* kyanite (Al2SiO5), substitutional Li impurity at the Si site (site 2 of 2), 1 in 8: HSE06 lattice parameter a 5.579 angstrom, b-axis length 7.144 angstrom, cell parameter along the c axis 7.920 angstrom, ⟨dNN⟩ (dopant site, 4-fold coordination) 1.825 angstrom, volumetric strain based on volume per atom 1.378 %
* ordered MoS1.5Te0.5 (C2/m), isolated sheet, 1 layer: HSE12s theoretical band-gap energy 1.91 eV
* Pd3CoSe6 (R-3): r2SCAN+rVV10 ΔEf -0.31 eV/atom
* W2Nb2S5Se3 (P1), substitutional Br impurity at the Se site (site 1 of 3), 1 in 6: r2SCAN+rVV10 lattice parameter a 3.300 angstrom, b-axis length 5.714 angstrom, cell parameter along the c axis 12.83 angstrom, ⟨dNN⟩ (dopant site, 3-fold coordination) 2.604 angstrom, volumetric strain based on volume per atom -1.588 %
* Fr2TlAlF6 (Fm-3m): HISS theoretical band-gap energy 7.20 eV
* defect stannite zinc selenogallate (I-42m), substitutional Ge impurity at the Ga site, 1 in 10: HSE06 (remark: doubtful: it includes the strain energy of another functional's geometry) substitutional energy 2.02 eV
* Li6AsPS2Se6 (Cm): PBEsol atomic volume 22.0 Å³/atom
* La2CoSi (R3m), (11-20) surface, 4.0 Å film: PBEsol electronic density of states near the Fermi level (within about 0.2 eV) 0.929 states/eV per atom
* ZnAl (P4/nmm), neutral Zn vacancy, 32-atom cell, Zn-rich: r2SCAN defect formation energy 0.55 eV
* (100)-oriented SnCdK2S4 surface (C2), 10.6 Å film: PBEsol theoretical minimum vertical band gap 1.909 eV
* orthorhombic Cu3AsS4, substitutional Te impurity at the Cu site (site 2 of 2), 1 in 12: rev-vdW-DF2 electronic density of states near the Fermi level (within about 0.4 eV) 0.335 states/eV per atom
* Ge2BiGaTe5 (R3m), neutral Bi vacancy, 36-atom cell: r2SCAN+rVV10 (remark: doubtful) electronic density of states near the Fermi level (within about 0.4 eV) 0.415 states/eV per atom
* NiFeTi4, (110) thin film, about 8 Å thick, with Co for the outermost Fe: HSE06 E_vac − EF 4.09 eV
* (100)-oriented Au5Hf surface (C2/m), 13.2 Å film: HSE06 (remark: doubtful: it includes the strain energy of another functional's geometry) surface energy per unit area 1.12 J/m²
* Ga6Cu6Zr (Immm): TPSS electronic density of states near the Fermi level (within about 0.4 eV) 0.254 states/eV per atom
* AlTi2Sr3O9 (P-3m1), neutral Ti vacancy, 45-atom cell: r2SCAN+rVV10 electronic density of states near the Fermi level (within about 0.4 eV) 0.644 states/eV per atom